DFT results

crystal	symmetry	theory	result
C13H14O3	P-1	r2SCAN+rVV10 shifted to the HSE06 gap	refractive index at 589 nm for light polarized at 41° to a 1.62; RI (λ = 589 nm, close to the ac-plane normal) 1.80; refractive index at 589 nm at 44° to the c axis 1.89
Li2CaNpCl8	No. 2	r2SCAN+rVV10 shifted to the HSE06 gap	n(589 nm) at 42° from the b axis 1.69; refractive index at 589 nm at 19° to the c axis 1.74; refractive index at 589 nm for light polarized at 36° to a 1.75
YAsO3	P21/m	r2SCAN shifted to the HSE06 gap	refractive index at 589 nm at 6° to the c axis 2.14; refractive index n_b at 589 nm 2.17; refractive index (589 nm, nearly ⊥ bc plane) 2.21
In(SeO3)Cl	No. 61	r2SCAN+rVV10 shifted to the HSE06 gap	n (E ∥ a, λ = 589 nm) 2.01; refractive index n_b at 589 nm 1.91; refractive index at 589 nm for light polarized along c 1.84
Fe2V2O7	No. 12	r2SCAN+U shifted to the HSE06 gap	refractive index at 589 nm for light polarized at 35° to a 2.32; refractive index n_b at 589 nm 2.47; refractive index at 589 nm at 23° to the c axis 2.53
CH4N4O2	Fdd2	r2SCAN+rVV10 shifted to the HSE06 gap	n (E ∥ a, λ = 589 nm) 1.84; refractive index n_b at 589 nm 2.01; refractive index at 589 nm for light polarized along c 1.58
NaLi2CrCl6	No. 15	r2SCAN+U shifted to the HSE06 gap	refractive index at 589 nm for light polarized at 16° to a 1.76; refractive index n_b at 589 nm 1.77; refractive index at 589 nm at 24° to the c axis 1.78
Pb2CrF6	No. 2	r2SCAN+U shifted to the HSE06 gap	refractive index at 589 nm for light polarized at 40° to a 1.81; refractive index at 589 nm at 38° to the c axis 1.82; n(589 nm) at 51° from the b axis 1.82
NaCaLaH6	No. 143	r2SCAN shifted to the HSE06 gap	RI at 589 nm (polarization ⊥ c) 2.07; refractive index at 589 nm for light polarized along c 2.08
Cs5TcO4Cl2	No. 38	r2SCAN+rVV10 shifted to the HSE06 gap	n (E ∥ a, λ = 589 nm) 1.78; refractive index n_b at 589 nm 1.76; refractive index at 589 nm for light polarized along c 1.80
LiYAs2O7	No. 5	r2SCAN shifted to the HSE06 gap	refractive index at 589 nm for light polarized at 8° to a 1.71; n(589 nm) nearly ⊥ ab 1.72; refractive index n_b at 589 nm 1.73
K4ReO5	No. 79	r2SCAN shifted to the HSE06 gap	RI at 589 nm (polarization ⊥ c) 2.26; refractive index at 589 nm for light polarized along c 1.83